clean NiSi(010) slab (Miller indices referred to the Pnma cell with b shortest), I atom (in HfI2; bonded to Hf, and to Ni of the surface; one of 2 alike) of reacted HfI4 (split into HfI2 (on Ni and Si), I (on Ni) and I (on Si)), surface coverage 0.89 nm⁻² by r²SCAN+rVV10 (remark: the thin slab distorts; the surface is metastable, as it has a lower form; other products may be lower) -> length of the I–Hf bond 2.85 Å, length of the I-Ni bond to the substrate 2.81 Å, height h above the top non-H atom of the adsorbate-free slab 2.6 Å